Computed values

| Compound | Space group | System | Method | Remark | Result |
|---|---|---|---|---|---|
| dangling bond on a Ga atom bonded to three As, with F added, near the interface of HfO2 on GaAs(110) | - | 0.9 Å deep in GaAs from interface 2, the bottom (110) face of GaAs in contact with HfO2 | DFT-r2SCAN | one site in one model; the site was built around H, so may be tight; a lower structure may be missing; the passivant also bonds to other atoms; not checked against measurements | passivation reaction energy (negative if exothermic) exchanging atoms with F2 molecules (Fermi level at mid-gap of GaAs) -4.33 eV; passivation reaction energy (negative if exothermic) from HF, releasing 1/2 H2 (Fermi level at mid-gap of GaAs) -1.52 eV |
| alpha-Al2O3 | R-3c | Pd substitutional on Al, charge -2, spin 1/2, about C1 symmetry, nucleus: O with 3 Al at 1.75 to 1.87 Å and 1 Pd at 2.13 Å, 2.13 Å from the atom with the most spin | DFT-HSE06 | - | principal ¹⁷O hyperfine value (smallest in size) -4.05 MHz; principal ¹⁷O hyperfine value (middle in size) -4.49 MHz; principal ¹⁷O hyperfine value (largest in size) -14.2 MHz; core-polarization part of the isotropic ¹⁷O hyperfine coupling 1.93 MHz |
| the reaction Ni(cyclo[C(CHCH3)CHCHCHCH])* → Ni* + cyclo[C(CHCH3)CHCHCHCH]* on Al-terminated Ni2Al3(10-11) | - | - | harmonic transition-state theory on rev-vdW-DF2 | this method missed its lab check on barriers; the surface itself rearranges | log10 of the forward rate constant in s⁻¹ (200 °C) -0.7; log10 of the forward rate constant in s⁻¹ (300 °C) 1.7; log10 of the forward rate constant in s⁻¹ (400 °C) 3.3 |
| gallium vacancy near the heterointerface of pseudomorphic Al0.25Ga0.75N grown on GaN(0001) | - | in GaN, 1.6 Å from interface 2 (GaN (000-1), N face, against Al0.25Ga0.75N), 4 N neighbours | DFT-HSE06 | one site in one model; the defect moves or rebonds away from this site; a broken-symmetry spin state; this method missed its lab check | effective correlation energy U (charge +2) -0.11 eV; effective correlation energy U (charge +1) -0.18 eV |
| O interstitial near the HfO2–Si(001) interface | - | 0.7 Å into the Si from interface 1, the upper (001) face of Si against HfO2, bonded to 2 Hf + 1 Si at charge 0, bonded to 3 Hf at charge -2 | DFT-r2SCAN | one site in one model; a metastable level in HSE06; includes a wider rearrangement of the stack; its rebonding leaves an atom further out short of a bond; not converged with the cell's size; its depth differs with its charge; the same calculation in HSE06 missed its lab check | transition level above valence band of Si (-1/-2) 0.22 eV |
| Ta5N6 | P63/mcm | H_i migration | DFT-r2SCAN | not checked against measurements; the real crystal is probably full of vacancies, unlike this ideal one | migration barrier for diffusion along [001] (without zero-point energy) 1.81 eV; migration barrier for diffusion along [001] (with zero-point energy) 1.64 eV |
| amorphous In-Zn-O with In:Zn = 1:2 | - | In atom (bonded to 6 O; 3.36 Å from the defect) at an O vacancy holding one H (charge +1; as H on metal; the missing O was bonded to 2 In and 2 Zn; nearest metals Zn at 1.9 Å, In at 2.3 Å, Zn at 2.6 Å, In at 2.7 Å and Zn at 3.1 Å) | HSE06 on r2SCAN geometries | such values missed their lab check, which had only other elements; a learned potential made the glass | quadrupole coupling C_Q of ¹¹⁵In 174 MHz |
| wurtzite AlN | - | Na substitutional on Al, charge +2, spin 1, about C3v symmetry, nucleus: N with 3 Al at 1.89 to 1.92 Å and 1 Na at 2.21 Å, with the most spin, mean of 3 alike | r2SCAN on HSE06 geometries | the ground state is unsure; may be spin-contaminated | quadrupole coupling eQVzz/h of ¹⁴N 5.34 MHz; net spin on the atom (in its Voronoi cell) 0.735 electrons |
| α-cristobalite SiO2(101) slab bearing 4.9 single silanols (≡Si-OH) per square nanometer of surface | - | band of the O-H stretch of OH bonded to Hf and Ti (one mode per cell) at the reacting site after the step Hf-O-H* + TiCl4 → Hf-O-TiCl3* + HCl (earlier: HfCl4 binds at O-H and loses Cl as HCl, then H2O replaces the grafted group's Cl with OH, releasing HCl (three times)), slab model with a cell area of 1.6 nm² | rev-vdW-DF2 | such values missed their lab check in r2SCAN+rVV10; the product may have lower forms | harmonic wavenumber 3666 cm-1 |
| pristine RuO2(110) | - | ordered monolayer of the thiol C6H6S (R-SH → RS* + H*, R = phenyl, H* on a surface anion), 5.1 × 10¹⁴ molecules/cm², 2 per cell | rev-vdW-DF2 | this kind of calculation missed its lab check; r2SCAN+rVV10's magnetism here may be an artefact; such changes were mostly too negative; without spin, though the layer may be magnetic | change in work function on coating -2.05 eV |
| perovskite LaLuO3 | - | (111) film at 0% biaxial strain, space group Pnma, pseudocubic axes a ≤ b ≤ c | r2SCAN+rVV10 | not checked against measurements | lattice constant a 4.130 Å; lattice constant b 4.130 Å; lattice constant c 4.169 Å; volume per formula unit 71.10 Å³; mean bond angle at the anions that join octahedra 143.2 degrees; largest deviation of a cell angle from 90° 0.6 degrees |
| IrF6* → IrF5* + F* on Ir(211) with 11.0 × 10¹⁴ F atoms/cm² present beforehand | - | periodic surface cell of 1.09 square nanometres | optB88-vdW//rev-vdW-DF2 | the same calculation in rev-vdW-DF2 missed its lab check on clean surfaces' barriers; the barrier may be too high, as the path starts above the reactants' lowest state; the layer rearranges into a higher form than its reference, and a lower one may exist; a lower path, on which other bonds change too, may exist; it binds differently on the clean surface | energy of the transition state less that on the clean surface, both relative to the gas 3.34 eV |